{"compound": "orthorhombic CH3Cl3Sn", "space_group": "Pnma", "system": "applied [001]–[010] shear of +2.4%", "method": "HSE06+D3(BJ)", "electron band mass [m0]": 0.70}
{"compound": "cubic AlMn4W", "space_group": "F-43m", "method": "DFT (PBEsol)", "density of states within about 0.2 eV of the Fermi energy [states/eV per atom]": 1.347, "electron spin polarization in an energy window around E_F [%]": 0.16, "arithmetic mean of the Voigt and Reuss shear moduli [GPa]": 92.19, "E_VRH [GPa]": 244.9, "elastic stiffness coefficient c11 [GPa]": 345.1, "elastic stiffness coefficient c12 [GPa]": 183.8}